We ran rVV10 on C6H8Cl6Cu2N4 [P-1] (remark: not the ground state; doubtful: the gap is so narrow that the bands may be inverted) and found that its electron band mass is 2.55 m₀.
We ran PBEsol on MgMoIr$_2$ intermetallic [P4/mmm, No. 123] and found that its K$_0$ is 207 GPa.